Simulation summary

Crystal  Symmetry  System  Functional  Result
trigonal AgAuHg  #156  wavelength: 633, thickness: 10  r2SCAN+rVV10  minimum ħω_p over polarizations 7.68 eV; ratio of the two largest principal plasma energies (smaller/larger) 0.98; optical reflectance for 633 nm light 85 %; negative of the ratio of the real to the imaginary part of the permittivity at 633 nm 2.35; L* value 91; redness (a*) 2
Be12SiB6  Cm  wavelength: 633, thickness: 10  DFT (PBEsol)  minimum ħω_p over polarizations 4.66 eV; ratio of the two largest principal plasma energies (smaller/larger) 0.98; width of the transparency window above the lowest plasmon 0.00 eV; optical reflectance for 633 nm light 41 %; negative of the ratio of the real to the imaginary part of the permittivity at 633 nm 0.66; L* value 45
Ca3NdCu2Al2O10  P21  wavelength: 555, thickness: 200  DFT (r2SCAN)  minimum ħω_p over polarizations 0.37 eV; ratio of the two largest principal plasma energies (smaller/larger) 0.93; optical reflectance for 555 nm light 8 %; negative of the ratio of the real to the imaginary part of the permittivity at 555 nm 0.00; L* value 37; redness (a*) 17
tetragonal Cu₃SiS₄  #121  -  DFT (r2SCAN)  minimum ħω_p over polarizations 2.48 eV; ratio of the two largest principal plasma energies (smaller/larger) 1; integrated solar absorptance A_sol of an optically flat surface 72 %; light transmittance τ_v of a layer of thickness 200 nm under daylight illumination 35 %; negative of the ratio of the real to the imaginary part of the permittivity at 555 nm 0.00; optical reflectance for 555 nm light 14 %
trigonal La₈Ac₃TlPo₁₂  #164  wavelength: 633, thickness: 10  DFT (r2SCAN)  minimum ħω_p over polarizations 2.31 eV; ratio of the two largest principal plasma energies (smaller/larger) 1; optical reflectance for 633 nm light 18 %; negative of the ratio of the real to the imaginary part of the permittivity at 633 nm 0.00; L* value 46; redness (a*) 8
cubic SrPr₃Te₄  #221  -  DFT (r2SCAN)  minimum ħω_p over polarizations 4.76 eV; ratio of the two largest principal plasma energies (smaller/larger) 1; integrated solar absorptance A_sol of an optically flat surface 52 %; light transmittance τ_v of a layer of thickness 200 nm under daylight illumination 19 %; negative of the ratio of the real to the imaginary part of the permittivity at 555 nm 0.00; optical reflectance for 555 nm light 6 %
monoclinic Ni₂Ir₂Pt  #12  wavelength: 633, thickness: 10  DFT (r2SCAN)  minimum ħω_p over polarizations 2.90 eV; ratio of the two largest principal plasma energies (smaller/larger) 0.92; optical reflectance for 633 nm light 77 %; negative of the ratio of the real to the imaginary part of the permittivity at 633 nm 0.75; L* value 90; redness (a*) 0.00
cubic MgAlTi₆N₈  #225  wavelength: 633, thickness: 10  DFT (PBEsol)  minimum ħω_p over polarizations 5.75 eV; ratio of the two largest principal plasma energies (smaller/larger) 1; optical reflectance for 633 nm light 30 %; negative of the ratio of the real to the imaginary part of the permittivity at 633 nm 0.27; L* value 52; redness (a*) 16
rhombohedral Sc₂₀Zr₇N₂₆  #160  wavelength: 555, thickness: 200  DFT (r2SCAN)  minimum ħω_p over polarizations 3.84 eV; ratio of the two largest principal plasma energies (smaller/larger) 0.96; width of the transparency window above the lowest plasmon 0.00 eV; optical reflectance for 555 nm light 8 %; negative of the ratio of the real to the imaginary part of the permittivity at 555 nm 0.00; L* value 38
orthorhombic Na₂TlW₂Mo₂O₁₂  #51  -  DFT (r2SCAN)  minimum ħω_p over polarizations 4.48 eV; ratio of the two largest principal plasma energies (smaller/larger) 0.98; integrated solar absorptance A_sol of an optically flat surface 52 %; light transmittance τ_v of a layer of thickness 200 nm under daylight illumination 12 %; negative of the ratio of the real to the imaginary part of the permittivity at 555 nm 0.00; optical reflectance for 555 nm light 5 %
tetragonal RbTe₂  #139  -  DFT (r2SCAN)  minimum ħω_p over polarizations 0.27 eV; ratio of the two largest principal plasma energies (smaller/larger) 1; integrated solar absorptance A_sol of an optically flat surface 32 %; light transmittance τ_v of a layer of thickness 10 nm under daylight illumination 82 %; negative of the ratio of the real to the imaginary part of the permittivity at 633 nm 11.12; optical reflectance for 633 nm light 68 %
orthorhombic NaMgPdAgSb₂  #25  -  r2SCAN+rVV10  minimum ħω_p over polarizations 4.60 eV; ratio of the two largest principal plasma energies (smaller/larger) 0.90; integrated solar absorptance A_sol of an optically flat surface 40 %; light transmittance τ_v of a layer of thickness 10 nm under daylight illumination 77 %; negative of the ratio of the real to the imaginary part of the permittivity at 633 nm 1.06; optical reflectance for 633 nm light 52 %